First-principles data

At the LAK on r2SCAN geometries level, an H atom (neighbours Zn at 1.53 Å (which has 4 O); nearest O at 2.62 and 2.73 Å) at an O vacancy holding two H (charge 0; as two H on metals; the missing O was bonded to 2 In and 1 Ga; nearest metals Ga at 1.9 Å, In at 2.0 Å, In at 2.5 Å, Zn at 3.1 Å and Ga at 3.4 Å) in InGaZnO4 (amorphous, quench rate = 3 K/ps) (remark: such values missed their lab check, which had only other elements; a learned potential made the glass) shows a ²H quadrupole coupling constant C_Q of 0.080 MHz and a quadrupolar asymmetry parameter ηQ of 0.06.